Computed values

When a (0 1 1)-oriented surface of orthorhombic Mg₃TeSe₂ (Immm, orthorhombic) is calculated with r2SCAN+rVV10, the E_surf is 0.62 J m-2.
When rock-salt ScSe (Fm-3m, cubic) is calculated with anisotropic Eliashberg theory in r2SCAN, the Tc (anisotropic Eliashberg, r2SCAN, any SOC correction included) is 10.8 K.